Calculations on the third intermediate in the aqueous cleavage of the Si-N bond of Si(NH2)2(OH)-NHSiH3 (a cluster model of silicon nitride) by water (helped by NH3) (3 further explicit waters, etchant at 1 mol/L, associative path; at this point: adduct) with ωB97M-V/SMD//B3LYP-D4 yield a Si-N Wiberg bond order (bond to the leaving group) of 0.41, an intrinsic atomic orbital charge on the central Si of 1.77 e and an intrinsic atomic orbital charge on the leaving N of -0.96 e.
Calculations on the second activated complex formed as water breaks the Si–N bond of SiH(OH)2-NHSiH3 (a cluster mimicking silicon nitride) with the help of H3PO4 in an aqueous medium (3 further explicit waters, etchant at 1 mol/L, associative path; at this point: H transfer) with ωB97M-V/SMD//B3LYP-D4 yield a Si-N Wiberg bond order (bond to the leaving group) of 0.40, an intrinsic atomic orbital charge on the central Si of 1.60 e and an intrinsic atomic orbital charge on the leaving N of -0.94 e.
With ωB97M-V/SMD//B3LYP-D4, we obtain for the first transition state in the aqueous cleavage of the Si-N bond of Si(OH)2-NH in the ring Si(OH)2NH(SiH2NH)3 (a cluster model of silicon nitride) by HF with H3O⁺ (3 further explicit waters, etchant at 1 mol/L, its parts already together, associative path; at this point: Si-F forms and H transfer) a Si-N Wiberg bond order (bond to the leaving group) of 0.52, an intrinsic atomic orbital charge on the central Si of 1.85 e, an intrinsic atomic orbital charge on the leaving N of -0.95 e and a Si-F Wiberg bond order (forming bond) of 0.15.
Calculations on the fifth intermediate in the aqueous cleavage of the Si-N bond of Si(NHSiH3)2F-NHSiH3 (a cluster model of silicon nitride) by water (helped by H2SO4) (3 further explicit waters, etchant at 1 mol/L, its parts already together, associative path; at this point: adduct) with ωB97M-V/SMD//B3LYP-D4 yield a Si-N Wiberg bond order (bond to the leaving group) of 0.67, an intrinsic atomic orbital charge on the central Si of 1.77 e and an intrinsic atomic orbital charge on the leaving N of -1.19 e.
Calculations on the second transition state in the aqueous cleavage of the Si-N bond of Si(OH)3-NH2 (a cluster model of silicon nitride) by HF2⁻ with NH4⁺ (3 further explicit waters, etchant at 1 mol/L, its parts already together, associative path; at this point: Si-N breaks) with ωB97M-V/SMD//B3LYP-D4 yield a Si-N Wiberg bond order (bond to the leaving group) of 0.12, an intrinsic atomic orbital charge on the central Si of 1.96 e and an intrinsic atomic orbital charge on the leaving N of -0.84 e.
Calculations on the first transition state in the aqueous cleavage of the Si-N bond of Si(OSi(OH)3)(OH)2-NHSiH3 (a cluster model of nitride with silica on it) by water (3 further explicit waters, in pure water, associative path; at this point: Si-O forms) with ωB97M-V/SMD//B3LYP-D4 yield a Si-N Wiberg bond order (bond to the leaving group) of 0.52, an intrinsic atomic orbital charge on the central Si of 1.88 e, an intrinsic atomic orbital charge on the leaving N of -0.95 e and a Si-O Wiberg bond order (forming bond) of 0.20.
Calculations on the intermediate in the aqueous cleavage of the Si-N bond of Si(NH2)-NH at a corner of the cage Si4(NH)6, whose other corners bear H (a cluster model of silicon nitride) by water (3 further explicit waters, in pure water, associative path; at this point: adduct) with ωB97M-V/SMD//B3LYP-D4 yield a Si-N Wiberg bond order (bond to the leaving group) of 0.45, an intrinsic atomic orbital charge on the central Si of 1.69 e, an intrinsic atomic orbital charge on the leaving N of -0.94 e and a Si-O Wiberg bond order (new bond) of 0.55.
Calculations on the third transition state in the aqueous cleavage of the Si-N bond of SiH(NH2)2-NHSiH3 (a cluster model of hydrogen-rich nitride or polysilazane) by F⁻ (3 further explicit waters, etchant at 1 mol/L, associative path; at this point: Si-N breaks) with ωB97M-V/SMD//B3LYP-D4 yield a Si-N Wiberg bond order (bond to the leaving group) of 0.07, an intrinsic atomic orbital charge on the central Si of 1.62 e and an intrinsic atomic orbital charge on the leaving N of -1.02 e.
With ωB97M-V/SMD//B3LYP-D4, we obtain for the sixth transition state in the aqueous cleavage of the Si-N bond of Si(NH2)2F-NHSiH3 (a cluster model of silicon nitride) by water (helped by H2SO4) (3 further explicit waters, etchant at 1 mol/L, its parts already together, associative path; at this point: Si-O breaks) a Si-N Wiberg bond order (bond to the leaving group) of 0.58, an intrinsic atomic orbital charge on the central Si of 1.86 e and an intrinsic atomic orbital charge on the leaving N of -0.96 e.
With ωB97M-V/SMD//B3LYP-D4, we obtain for the fourth transition state in the aqueous cleavage of the Si-N bond of Si(NH2)3-NHSi(OH)3 (a cluster model of silicon nitride) by water (3 further explicit waters, in pure water, associative path; at this point: H transfer) a Si-N Wiberg bond order (bond to the leaving group) of 0.47, an intrinsic atomic orbital charge on the central Si of 1.74 e and an intrinsic atomic orbital charge on the leaving N of -0.96 e.
With ωB97M-V/SMD//B3LYP-D4, we obtain for the first intermediate in the aqueous cleavage of the Si-N bond of SiCl(OH)2-NHSiH3 (a cluster model of nitride with leftover Cl) by acid hydrolysis with H3O⁺ (3 further explicit waters, etchant at 1 mol/L, associative path; at this point: adduct) a Si-N Wiberg bond order (bond to the leaving group) of 0.46, an intrinsic atomic orbital charge on the central Si of 1.70 e and an intrinsic atomic orbital charge on the leaving N of -0.93 e.
With ωB97M-V/SMD//B3LYP-D4, we obtain for the first intermediate in the aqueous cleavage of the Si-N bond of Si(OSiH3)2(NH2)-NHSiH3 (a cluster model of silicon oxynitride) by OH⁻ (3 further explicit waters, etchant at 1 mol/L, associative path; at this point: adduct) a Si-N Wiberg bond order (bond to the leaving group) of 0.74, an intrinsic atomic orbital charge on the central Si of 1.76 e and an intrinsic atomic orbital charge on the leaving N of -1.17 e.